crystal & symmetry & case & method & remark & result \\
\hline
trigonal Te & P3121 & interstitial Ru, in the growth that favours it most, with chemical potentials relative to the elements of -1.24 eV for Ru & r²SCAN+rVV10 with HSE06 band edges & an unsure finite-size correction; a lower state may be missing; not checked against measurements & formation energy in the +2 charge state with the Fermi level at the valence band maximum 2.05 eV; formation energy in the +1 charge state with the Fermi level at the valence band maximum 2.27 eV; formation energy in the 0 charge state with the Fermi level at the valence band maximum 2.65 eV; formation energy in the -1 charge state with the Fermi level at the valence band maximum 3.10 eV; defect formation energy E^f for a mid-gap Fermi level 2.58 eV \\
aqueous oxidation of the Si-Si bond of SiH3-SiH3 (a cluster model of silicon) by H2O2 with NH3 & - & +3 explicit H2O, [preassociated etchant] = 1 M, stepwise oxidation & r²SCAN-D4/SMD//B3LYP-D4 & this method missed its lab check & G(reactant complex) − G(separated reactants) at 25 °C 31.1 kJ mol⁻¹; activation free energy from the separated reactants to the first transition state (Si–O bond formation) at 25 °C 54.3 kJ mol⁻¹; free energy of the adduct intermediate relative to the isolated reactants at 25 °C 48.1 kJ mol⁻¹; Gibbs free energy of TS2 (Si–O bond formation, Si–Si and O–O bond cleavage) relative to the separated reactants at 25 °C 49.0 kJ mol⁻¹; Gibbs energy ΔG of the post-reactive complex relative to the reactants at infinite separation (25 °C) -473.4 kJ mol⁻¹ \\
uncovered (111) face of iridium & - & N atom (bonded to N and C, and to Ir of the surface) of intact adsorbed benzotriazole, adsorbate coverage of 0.98 per nm² & PBEsol ΔSCF on r²SCAN+rVV10 geometries & its lab check passed, but had no case like this & Fermi-referenced N 1s XPS binding energy calibrated to a single measured peak 398.90 eV \\
trisilylamine adsorbed on bare Si(100), with buckled dimers (p(2×2)) & - & not dissociated, surface concentration 0.85E14 cm-2 & r²SCAN+rVV10 & at best metastable, as a reacted form is lower in r2SCAN+rVV10 & closest bonding distance of adsorbate N to surface Si 1.96 Å; maximum change in Si–N bond length upon adsorption 0.130 Å; maximum change in Si–H bond length upon adsorption -0.016 Å \\
otherwise hydrogen-covered silicon (001)-(2×1) surface & - & reaction SiHCl3(g) → SiHCl2* + Cl* (dissociative adsorption) at the two atoms of one dimer (bare Ge and bare Ge), cell cross-section 2.36 nm² parallel to the surface & RPBE//r²SCAN+rVV10 & not checked against measurements & ΔE_ads before reaction (negative if bound) 0.15 eV; E(product) − E(separated reactants) -0.69 eV \\
amorphous InGaZnO4 of low density (5.53 g/cm³) & - & In atom (neighbours O at 2.02, 2.05, 2.13, 2.14 and 2.62 Å; nearest metal Zn at 3.08 Å; 2.41 Å from the defect) at an O vacancy (charge +2; the missing O was bonded to 3 In and 1 Zn; nearest metals In at 2.2 Å, In at 2.4 Å, In at 2.8 Å, In at 3.3 Å and Zn at 3.5 Å) & HSE06 on r²SCAN geometries & such values missed their lab check, which had only other elements; a learned potential made the glass; includes a lasting rearrangement of the glass & ¹¹⁵In quadrupole coupling C_Q (eQV_zz/h) -367 MHz; η (EFG) 0.32 \\
marcasite-type ruthenium diphosphide & No. 58 & - & r²SCAN+rVV10//rev-vdW-DF2 & not checked against measurements & ΔHf (from solid Ru and black phosphorus) -0.7 eV per atom \\
HfO2 (hafnium(IV) oxide) & No. 137 & B-on-O substitution (BO) & DD-RSH-CAM & - & nearest-neighbor B-O distance (charge state +5) 1.45 Å; B off-site displacement, q = +5 2.20 Å; nearest-neighbor B-Hf distance (charge state -3) 2.11 Å; B off-site displacement, q = -3 0.24 Å \\